Calculated properties

## H2SO4-assisted hydrolysis of the Si–N bond in the silicon nitride cluster model Si(OH)3-NHSiH3 in aqueous solution, 3 additional explicit water molecules, 1 M preassociated etchant, associative pathway
PBE0-D3(BJ)/SMD//B3LYP-D4 results
remark: this method missed its lab check; the change with temperature is unreliable; ωB97M-V's Si-N barriers are far below those from measured etch rates
common logarithm of the transition-state theory (TST) rate per bond per second with 1 molar pre-associated etchant at 80 °C: 7.1
common logarithm of the transition-state theory (TST) rate per bond per second with 1 molar pre-associated etchant at 160 °C: 6.3

## the aqueous cleavage of the Si-N bond of Si(NH2)3-NHSi(NH2)3 (a cluster model of silicon nitride) by HF with H3O⁺, 3 further explicit waters, etchant at 1 mol/L, its parts already together, associative path
r2SCAN-D4/SMD//B3LYP-D4 results
remark: this method missed its lab check; the change with temperature is unreliable; probably overstates the barrier, as another protonated group would leave first; ωB97M-V's Si-N barriers are far below those from measured etch rates
common logarithm of the transition-state theory (TST) rate per bond per second with 1 molar pre-associated etchant at 80 °C: 5.0

## aqueous cleavage of the Ga-O bond of Ga(OH)2(H2O)-OSn(OH)3 (a cluster model of an oxide of In, Ga, Zn or Sn, such as IGZO or ITO) by oxalic acid, microsolvated by 3 extra waters, 1 mol/L etchant, metal binds the entering ligand first
PBE0-D3(BJ)/SMD//B3LYP-D4 results
remark: this method missed its lab check; the change with temperature is unreliable; the metal has fewer neighbors than in many solids, so may react far more easily than its film; the metal may hold too few waters; ωB97M-V's barriers on metals are below measured ones; forms with a further bridge, which can be much lower, were left out
log10 of the Eyring rate constant per bond (s⁻¹) at 80 °C and 1 M etchant: 4.5

## Hf(OH)3-NH2 + HF/H3O⁺ reaction (aq, Hf–N cleavage, cluster model of oxidized Hf nitride surface), route starting with metal binding of the new group, in 1 M pre-associated etchant with 3 extra explicit solvent waters
r2SCAN-D4/SMD//B3LYP-D4 results
remark: this method missed its lab check; the change with temperature is unreliable; the metal has fewer neighbors than in many solids, so may react far more easily than its film; the metal may hold too few waters; ωB97M-V's barriers on metals are below measured ones
common logarithm of the transition-state theory (TST) rate per bond per second with 1 molar pre-associated etchant at 80 °C: 5.4

## aqueous Ge–Ge hydrolysis of the germanium model cluster GeF3–GeH3, associative pathway in pure water, 3 extra explicit H2O
r2SCAN-D4/SMD//B3LYP-D4 results
remark: this method missed its lab check; the change with temperature is unreliable; ωB97M-V's barriers for Ge and SiGe are far above those from measured etch rates
decadic logarithm of the Eyring–Polanyi rate per bond in s⁻¹ at 80 °C in neat water: -13.1
decadic logarithm of the Eyring–Polanyi rate per bond in s⁻¹ at 160 °C in neat water: -10.1

## aqueous reaction Si(NH2)2F-NHSiH3 + F⁻ (Si–N cleavage, SiN_x cluster model), no further explicit waters, etchant at 1 mol/L, associative path
r2SCAN-D4/SMD//B3LYP-D4 results
remark: this method missed its lab check; the change with temperature is unreliable; with so few waters the separated reactants lie too high, so the etchant seems too reactive; ωB97M-V's Si-N barriers are far below those from measured etch rates
log10 of the Eyring rate constant per bond (s⁻¹) at 80 °C and 1 M etchant: -4.9

## aqueous-phase oxidation of InCl2(H2O)-NH2 (a model cluster for InN) with H2O2 at the In-N bond, 3 extra explicit H2O, [etchant] = 1 M, multistep oxidation pathway
ωB97M-V/C-PCM//B3LYP-D4 results
remark: this method missed its lab check; the change with temperature is unreliable; probably too high, as this functional overestimates saddles with a long O-O bond; the metal has fewer neighbors than in many solids, so may react far more easily than its film; the metal may hold too few waters; ωB97M-V's barriers on metals are below measured ones
log10 of the Eyring rate constant per bond (s⁻¹) at 80 °C and 1 M etchant: -8.0

## Si-O cleavage by aqueous HF/H3PO4 in a Si(OH)3-OSiH3 cluster representing SiO2, 3 additional explicit water molecules, 1 M preassociated etchant, associative pathway
r2SCAN-D4/SMD//B3LYP-D4 results
remark: this method missed its lab check; the change with temperature is unreliable
common logarithm of the transition-state theory (TST) rate per bond per second with 1 molar pre-associated etchant at 80 °C: 4.7
common logarithm of the transition-state theory (TST) rate per bond per second with 1 molar pre-associated etchant at 160 °C: 4.1

## acid hydrolysis of the Si–Si bond in the silicon cluster model Si(SiH3)F2-SiH3 by H3O⁺ in aqueous solution, with 3 extra water molecules treated explicitly, 1 mol L⁻¹ etchant, direct pathway involving no adduct
LC-ωPBE-D3(BJ)/SMD//B3LYP-D4 results
remark: this method missed its lab check; the change with temperature is unreliable; probably too high, as the hydronium must stay beside the bond
log10 of the Eyring rate constant per bond (s⁻¹) at 80 °C and 1 M etchant: -13.5
log10 of the Eyring rate constant per bond (s⁻¹) at 160 °C and 1 M etchant: -10.3

## Si–H bond cleavage in Si(OH)F2-H by HF2⁻ in aqueous solution, 3 extra explicit H2O, [etchant] = 1 M, associative pathway
ωB97M-V/C-PCM//B3LYP-D4 results
remark: this method missed its lab check; the change with temperature is unreliable
log10 of the Eyring rate constant per bond (s⁻¹) at 80 °C and 1 M etchant: 4.2

## aqueous H2O2 oxidation of the Ge-Si bond in a Ge(OSiH3)(SiH3)2-SiH3 cluster representing SiGe with a native oxide layer, 3 extra explicit H2O, [etchant] = 1 M, multistep oxidation pathway
PBE0-D3(BJ)/SMD//B3LYP-D4 results
remark: this method missed its lab check; the change with temperature is unreliable; ωB97M-V's barriers for Ge and SiGe are far above those from measured etch rates
log10 of the Eyring rate constant per bond (s⁻¹) at 80 °C and 1 M etchant: -3.4

## Si-O bond breaking by OH⁻(aq) in SiO2 modeled as a Si(OH)2F-OSiH3 cluster, 1 further explicit water, etchant at 1 mol/L, associative path
PBE0-D3(BJ)/SMD//B3LYP-D4 results
remark: this method missed its lab check; the change with temperature is unreliable; with so few waters the separated reactants lie too high, so the etchant seems too reactive
log10 of the Eyring rate constant per bond (s⁻¹) at 80 °C and 1 M etchant: 4.9